Calculated properties

Task: estimate the r2SCAN+rVV10 result for 4H-SiC(000-1), with one H on each top C atom, after replacing 9.2 H per nm² by F (0.98 nm² cell) (remark: a rebuilt layer, which a real surface needn't reach; from a provisional projection; on the hexagonally stacked one of this polytype's two terraces; this coverage is unstable against its neighbours, or a lower structure was missed).
Answer: avg. ICOHP (Si–C back bonds, intact), before modification, surface Si binding 1 added F -7.27 eV and post-modification mean ICOHP of surviving back bonds to C at surface Si bonded to 1 added F -7.28 eV